Computed values

Crystal	Space group	Functional	Result
C₁₆H₂₄AgKN₄O₁₂	I4/m	r2SCAN+rVV10	mean K on-site force constant 16 N/m; mean Ag on-site force constant 436 N/m; mean C on-site force constant 830 N/m; mean O on-site force constant 480 N/m; mean N on-site force constant 653 N/m; mean H on-site force constant 240 N/m
Cr₃Ta₃N	Fd3̄m	r2SCAN	mean Ta on-site force constant 254 N/m; mean Cr on-site force constant 188 N/m; mean N on-site force constant 264 N/m
Ga₃In₂La₃O₁₂	Ia3̄d	r2SCAN	mean La on-site force constant 195 N/m; mean In on-site force constant 267 N/m; mean Ga on-site force constant 339 N/m; mean O on-site force constant 186 N/m
GaCoLa₃S₇	P6₃	r2SCAN	mean La on-site force constant 112 N/m; mean Co on-site force constant 69 N/m; mean Ga on-site force constant 192 N/m; mean S on-site force constant 108 N/m
LiMnO(PO4)	P-1	r2SCAN+U	mean Li on-site force constant 51 N/m; mean Mn on-site force constant 469 N/m; mean P on-site force constant 947 N/m; mean O on-site force constant 332 N/m
magnesium orthosilicate (Mg₂SiO₄)	P3̄m1	r2SCAN	mean Mg on-site force constant 177 N/m; mean Si on-site force constant 736 N/m; mean O on-site force constant 294 N/m
BaAl2O4	Ama2	r2SCAN	mean Ba on-site force constant 89 N/m; mean Al on-site force constant 479 N/m; mean O on-site force constant 269 N/m
La₃B₂N₄	Immm	r2SCAN	mean La on-site force constant 159 N/m; mean B on-site force constant 359 N/m; mean N on-site force constant 221 N/m
HfBi₂CaO₆	R3	r2SCAN	mean Ca on-site force constant 156 N/m; mean Bi on-site force constant 183 N/m; mean Hf on-site force constant 365 N/m; mean O on-site force constant 150 N/m
Ba2ThS6	P42/nmc	r2SCAN+rVV10	mean Ba on-site force constant 62 N/m; mean Th on-site force constant 211 N/m; mean S on-site force constant 113 N/m
P₂Te₂O₉	Cc	r2SCAN	mean P on-site force constant 960 N/m; mean Te on-site force constant 355 N/m; mean O on-site force constant 308 N/m
ordered LiTa₀.₅Nb₀.₅O₃	R3	r2SCAN	mean Li on-site force constant 49 N/m; mean Ta on-site force constant 527 N/m; mean Nb on-site force constant 499 N/m; mean O on-site force constant 223 N/m